First-principles data

| Formula | Space group | Case | Theory | Result |
|---|---|---|---|---|
| Ir-Pd-Ga compound IrPdGa2 | P4/mmm | 193Ir Mössbauer spectroscopy | DFT-r2SCAN | quadrupole splitting (QS) at the Ir site 1.73 mm/s; EFG Vzz (Ir) 11.2 ×10²¹ V/m²; EFG asymmetry (Ir) 0.00 |
| Ir-Ga-Al compound IrGaAl4 | I41/amd | 193Ir Mössbauer spectroscopy | DFT-r2SCAN | quadrupole splitting (QS) at the Ir site 0.06 mm/s; EFG Vzz (Ir) 0.40 ×10²¹ V/m²; EFG asymmetry (Ir) 0.00 |
| Ti-Ir-Zn compound TiIrZn | Cmcm | 193Ir Mössbauer spectroscopy | DFT-r2SCAN | quadrupole splitting (QS) at the Ir site 0.80 mm/s; EFG Vzz (Ir) 5.14 ×10²¹ V/m²; EFG asymmetry (Ir) 0.22 |
| Sr-Au-In-Ga compound SrAuInGa2 | Imm2 | 197Au Mössbauer spectroscopy | DFT-r2SCAN | quadrupole splitting (QS) at the Au site -1.24 mm/s; EFG Vzz (Au) -11.7 ×10²¹ V/m²; EFG asymmetry (Au) 0.05 |